Simulation summary

| compound | functional | remark | result |
|---|---|---|---|
| rutile-type RuO2 (100) on tetragonal Ir3Si (001), lattice match 2 | r²SCAN+rVV10 | - | W_sep 2.96 J/m^2; smallest cross-interface atomic separation 1.64 Å; contact potential across the interface 0.908 eV |
| cubic NaCl (110)/orthorhombic BaPdS2 (110) interface | r²SCAN+rVV10 with HSE06 band edges | - | valence band offset Ev(NaCl) − Ev(BaPdS2) -3.32 eV; conduction band offset Ec(NaCl) − Ec(BaPdS2) 2.17 eV |
| rhombohedral Sr2NBr (10-14) on trigonal SiO2 (10-10) | r²SCAN+rVV10 | - | smallest cross-interface atomic separation 1.57 Å |
| rhombohedral SrNiF6 (11-20) covered by face-centered cubic Pt (110) | r²SCAN+rVV10 with HSE06 band edges | this method failed a lab check: a barrier's change between two metals on one substrate | Schottky barrier to the conduction band 0.540 eV; Schottky barrier to the valence band 3.30 eV |